gaseous Ru(CO)4(OH2), name: aquatetracarbonylruthenium / r2SCAN-D4//ωB97X-D3(BJ) (remark: not checked against measurements) / vertical ionization energy: 8.01 eV / adiabatic ionization energy: 7.11 eV / vertical electron affinity: 1.03 eV / adiabatic electron affinity (the anion is in loosely held pieces): 2.04 eV / anion vertical detachment energy (the anion is in loosely held pieces): 3.26 eV
alpha-aluminium oxide in R-3c, Ge atom occupying an Al lattice site, charge -2, spin 1/2, about C3 symmetry, nucleus: Al with 6 O at 1.87 to 2.06 Å, 2.94 Å from the atom with the most spin / DFT-HSE06 (remark: this charge is never the stable one) / quadrupole coupling eQVzz/h of ²⁷Al: 4.09 MHz / field-gradient asymmetry η: 0.00 / net spin on the atom (in its Voronoi cell): 0.063 electrons / net s spin on the atom (in its PAW sphere): 0.004 electrons / net p spin on the atom (in its PAW sphere): 0.008 electrons / net d spin on the atom (in its PAW sphere): 0.006 electrons
polar Pca2₁ phase of ZrO2 with 12.5 cat.% Te, stress-free, Zr28Te4O64 SQS supercell, one configuration / r2SCAN+rVV10 (remark: not checked against measurements) / mean optical permittivity: 5.31
non-crystalline In–Ga–Zn oxide with [In]:[Ga]:[Zn] = 2:3:1, Ga atom (bonded to 4 O; 3.91 Å from the defect) at an O vacancy holding two H (charge +2; as one H on metal and a hydroxyl; the missing O was bonded to 2 In, 1 Ga and 1 Zn; nearest metals Ga at 1.8 Å, In at 2.2 Å, Zn at 2.5 Å, In at 2.5 Å and In at 3.6 Å) / HSE06 on r2SCAN geometries (remark: such values missed their lab check; a learned potential made the glass) / quadrupole coupling C_Q of ⁷¹Ga: -21.3 MHz
LiNbO3 in R3c, LiNbO3-type structure, in uniaxial strain normal to (0001), lateral lattice held / DFT-r2SCAN (remark: not checked against measurements; approximate; only a few wavevectors were tested) / true stress at the first instability (an elastic one): 18.4 GPa / engineering tensile strain at the first instability: 9.8 %
bare Mo(110) surface, reaction MoO2(acac)2 → C10H13MoO6* + H* (by C-H scission; MoO2(acac)2 = bis(acetylacetonato)dioxomolybdenum) at a full inhibitor layer of (dimethylamino)trimethylsilane (bound by SiMe3(NMe2) → SiC5H14N* + ½ H2; 2.0 per nm²), 1.54 nm² periodic slab model / r2SCAN+rVV10 (remark: not checked against measurements; the inhibitors move aside, over an unknown barrier) / reaction energy (from the separated reactants to the adsorbed products): -5.42 eV
am-InGaZnO4, O atom (bonded to 2 In and 1 Ga; 2.93 Å from the defect) at an O vacancy holding one H (charge -1; as H on metal; the missing O was bonded to 3 In and 1 Zn; nearest metals Zn at 1.6 Å, In at 2.0 Å, In at 2.3 Å, In at 2.5 Å and Ga at 3.6 Å) / DFT-r2SCAN (remark: such values missed their lab check; a learned potential made the glass; metals trap two of the electrons, and in HSE06 such forms are almost never as stable as charge +1) / quadrupole coupling C_Q of ¹⁷O: 4.40 MHz / field-gradient asymmetry η: 0.30
amorphous Ta2O5 with 4.7 OH per nm², HfCl4 adsorbed on a full inhibitor layer of acetic acid (bound by AcOH + OH* → C2H3O2* + H2O; 3.9 per nm²), less one molecule per cell,, 1.27 nm² cell / transition-state theory on ωB97M-V//r2SCAN+rVV10 (remark: not checked against measurements; one patch of a glass that a learned potential made; the slab has a lower form; with estimated vibrations) / Arrhenius activation energy of molecular desorption (250 °C): 2.24 eV / log10 of the rate constant of molecular desorption in s⁻¹ (150 °C): -9.2 / log10 of the rate constant of molecular desorption in s⁻¹ (250 °C): -4.1 / log10 of the rate constant of molecular desorption in s⁻¹ (350 °C): -0.6
wurtzite GaN in P63mc, B on Ga's site next to a vacancy of Ga, net spin 2 μB at charge -1 and 1 μB at charge -2 / DFT-r2SCAN (remark: this method missed its lab check) / transition level above valence band (-1/-2): 1.36 eV / transition level below conduction band (-1/-2): 1.00 eV
dissociation of adsorbed SiCl2N(CH3)2 into adsorbed N(CH3)2 and SiCl2 on the Si-terminated (112) surface of tetragonal MoSi2 / harmonic transition-state theory on optB88-vdW//rev-vdW-DF2 (remark: the same calculation in rev-vdW-DF2 missed its lab check on barriers) / log10 of the forward rate constant in s⁻¹ (200 °C): 9.5 / log10 of the forward rate constant in s⁻¹ (300 °C): 10.1 / log10 of the forward rate constant in s⁻¹ (400 °C): 10.6 / log10 of the backward rate constant in s⁻¹ (300 °C, per site at unit coverages): 9.7
metallic rhodium in Fm-3m, nickel as a solute on the (111) face, substitutional Ni in the topmost Rh layer at the base of a close-packed step (type B, triangular microfacet), Ni–Ni spacing 8.0 Å along the step, unreconstructed vicinal (332) with 12.3 Å terraces / DFT-PBEsol / magnetic moment of Ni: 0.0 μB
Zn-doped Σ7 (321)[-111] symmetric tilt grain boundary in fcc Cu, areal solute density 1/0.96 nm⁻² / RPBE (remark: only its sign in r2SCAN was checked against measurements) / Rice-Wang change in the work of separation per solute atom (negative if embrittling) (solute at its most stable site on either fracture surface): -0.15 eV
gas-phase reaction HN(CH3)2 + SiH(NH2)3 → H2 + Si(NH2)3(N(CH3)2), second reactant: a molecular model of a hydride on nitride; surface modeled: silicon nitride / ωB97X-D3(BJ) / reaction entropy at 298 K and 1 bar: -58.9 J/(mol K) / zero-point contribution to the reaction enthalpy: -19.2 kJ/mol
Al* + TaF5* → AlF* + TaF4* on Al-terminated Al3Ta(110) / harmonic transition-state theory on optB88-vdW//rev-vdW-DF2 (remark: the same calculation in rev-vdW-DF2 missed its lab check on barriers) / log10 of the forward rate constant in s⁻¹ (200 °C, per site at unit coverages): 6.5 / log10 of the forward rate constant in s⁻¹ (300 °C, per site at unit coverages): 7.7 / log10 of the forward rate constant in s⁻¹ (400 °C, per site at unit coverages): 8.5 / log10 of the backward rate constant in s⁻¹ (300 °C, per site at unit coverages): 7.1
α-cristobalite SiO2(101) with 2.4 -OSi(CH3)3 nm⁻² and 2.4 OH nm⁻², etch step (*O)Si(CH3)3 + FNO(g) → (*O)SiF(CH3)2 + CH3(NO)(g) (FNO replacing CH3), in-plane supercell area: 1.63 nm2 / r2SCAN+rVV10 / length of the new Si-F bond in the product: 1.60 Å
gas-phase dissociation Hf(OMe)4(PH3)⁺ (rearranged) → Hf(OMe)4 + PH3⁺ / ωB97M-V//ωB97X-D3(BJ) (remark: not checked against measurements) / dissociation energy at 0 K: 2.29 eV